First-principles data

[ωB97M-V/C-PCM//B3LYP-D4] the aqueous cleavage of the Si-O bond of Si(OSiH3)F2-OSiH3 (a cluster model of SiO2) by OH⁻, no further explicit waters, etchant at 1 mol/L, associative path (remark: this method missed its lab check; with so few waters the barrier may be far off): Gibbs energy barrier at 25 °C (largest rise from the reactants or any minimum reached first) = 69.7 kJ/mol, log10 of the Eyring rate per bond in s⁻¹ (25 °C, 1 mol/L of etchant) = 0.6
[ωB97M-V/SMD//B3LYP-D4] the aqueous cleavage of the Si-N bond of Si(NH2)(OH)2-N(SiH3)2 (a cluster model of silicon nitride) by F⁻ with NH4⁺, 3 further explicit waters, etchant at 1 mol/L, its parts already together, associative path (remark: this method missed its lab check): electronic energy of the reactant complex relative to the separated reactants = -56.6 kJ/mol, electronic energy of the first transition state relative to the separated reactants (Si-F forms and H transfer) = -21.2 kJ/mol, electronic energy of the first intermediate relative to the separated reactants (adduct) = -72.0 kJ/mol, electronic energy of the second transition state relative to the separated reactants (Si-O forms and H transfer) = -31.5 kJ/mol, electronic energy of the second intermediate relative to the separated reactants (adduct) = -73.0 kJ/mol, electronic energy of the third transition state relative to the separated reactants (H transfer) = -33.2 kJ/mol
[rev-vdW-DF2//r²SCAN+rVV10] Ir(111), with a quarter layer of O in fcc hollows (2×2), after adsorbing 7.9 F per nm², reaction HF(g) → F(surface) + 1/2 H2(g), 1.02 nm² cell (remark: r2SCAN+rVV10 missed its lab check; a rebuilt layer, which a real surface needn't reach): mean reaction energy (from zero up to this coverage) = 0.47 eV
[r²SCAN+rVV10] MoS2 monolayer, etch step O3(g) → O (on 1 S) + O2 (near the surface, with no covalent bond to it) (O3 breaking its O-O bond), periodic surface cell, 1.40 nm² in area: zero-point correction to the activation barrier (from the adsorbed state) = -0.04 eV, zero-point correction to the transition-state energy (relative to the separated reactants) = -0.01 eV, zero-point correction to the adsorption energy before reaction = 0.04 eV
[r²SCAN with half a core hole] non-crystalline Ga2O3, O atom (neighbours Ga at 1.86 Å (which has 4 O), Ga at 1.86 Å (4 O), Ga at 1.93 Å (4 O)), defect-free quenched configuration #6, spectral broadening 1 eV, measured ZnO peak used as the energy calibration standard (remark: such values missed their lab check; a learned potential made the glass): onset of the O K-edge absorption (where the cross-section reaches 0.25 Mb) = 533.53 eV, centroid of the O K-edge absorption (over 528 to 548 eV) = 539.39 eV, peak energy of the O K-edge absorption (1st of 2 peaks) = 535.2 eV, peak energy of the O K-edge absorption (2nd of 2 peaks) = 538.2 eV
[HSE06 hybrid DFT] cubic diamond (carbon), H in an interstitial position adjacent to S on a lattice site, global-minimum configuration found for each charge state: change in formation energy at a hydrostatic volume change of -1.5% (charge +1, Fermi level at the valence band top) = 437 meV, change in formation energy at a hydrostatic volume change of +1.5% (charge +1, Fermi level at the valence band top) = -426 meV, change in formation energy at -2% biaxial strain in the (001) plane in the most favourable orientation (charge +1, Fermi level at the valence band top) = 1174 meV, change in formation energy at +2% biaxial strain in the (001) plane in the most favourable orientation (charge +1, Fermi level at the valence band top) = -743 meV, change in formation energy at -1% strain under uniaxial stress along [110] in the most favourable orientation (charge +1, Fermi level at the valence band top) = 255 meV, change in formation energy at +1% strain under uniaxial stress along [110] in the most favourable orientation (charge +1, Fermi level at the valence band top) = -237 meV
[r2SCAN meta-GGA] m-hafnium dioxide, Si-on-Hf substitution adjacent to a Si-on-Hf substitution, net spin moment: 0 μB for charge -2, 1 μB for charge -3, metastable defect configuration for charge -2 (remark: a lower electronic state was found; one charge is never the lowest (negative U); the pair isn't bound at some charges; one vibration describes it poorly; one charge would lose its carrier to a band; the host also self-traps holes; such values missed their lab check): emission width at 0 K (hole capture at charge -3) = 0.40 eV
[DFT (PBEsol)] Re3 cluster on Mo(110), lowest total energy among the structures sampled, no cluster-surface reaction (remark: the same calculation in r2SCAN+rVV10 missed its lab check): binding energy per atom against isolated adatoms (positive if bound) = 0.23 eV, energy to detach one atom as an isolated adatom = 0.53 eV, energy per atom relative to the bulk metal = 1.26 eV, binding energy per atom against free atoms (positive if bound) = 7.53 eV